DFT results

Within LAK with a full core hole on r2SCAN geometries, the O atom (of those within 4 Å) whose 1s level changes most at an O vacancy (charge +2) in amorphous oxide with a metal composition of In:Ga:Zn = 1:1:4 (remark: such values missed their lab check; a learned potential made the glass; some sites include a lasting rearrangement of the glass) is found to have an O K-edge XAS center-of-mass shift vs. the same atom with no defect (avg. of 16 sites) of -0.18 eV, a shift of the intensity-weighted mean energy of the oxygen K-edge absorption from the same atom's defect-free value, minimum over 16 sites of -0.83 eV, a first-moment (centroid) shift ΔE of the O K-edge absorption versus the same atom in the defect-free host, highest of 16 sites of 0.18 eV, a SD (1σ) of the shift in O K-edge XANES centroid energy over 16 sites of 0.27 eV, a shift of the centroid of the O K-edge absorption (relative to the same atom without the defect, mean over the 4 sites where it's bonded to 1 In, 1 Ga and 1 Zn) of -0.04 eV and a shift of the centroid of the O K-edge absorption (relative to the same atom without the defect, mean over the 3 sites where it's bonded to 4 Zn) of -0.13 eV. Within r2SCAN with a full core hole, the O atom (of those within 4 Å) whose 1s level changes most at an O vacancy (charge +2) in amorphous InGaO_x (In/Ga = 1/1) (remark: such values missed their lab check; a learned potential made the glass; some sites include a lasting rearrangement of the glass) is found to have an O K-edge XAS center-of-mass shift vs. the same atom with no defect (avg. of 16 sites) of -0.01 eV, a shift of the intensity-weighted mean energy of the oxygen K-edge absorption from the same atom's defect-free value, minimum over 16 sites of -0.56 eV, a first-moment (centroid) shift ΔE of the O K-edge absorption versus the same atom in the defect-free host, highest of 16 sites of 0.61 eV, a SD (1σ) of the shift in O K-edge XANES centroid energy over 16 sites of 0.32 eV, an average shift in the center of gravity of the O K-edge absorption relative to the same atom without the defect (4 sites with 2 In and 1 Ga nearest neighbors) of 0.04 eV and an average shift in the center of gravity of the O K-edge absorption relative to the same atom without the defect (6 sites with 1 In and 2 Ga nearest neighbors) of 0.10 eV.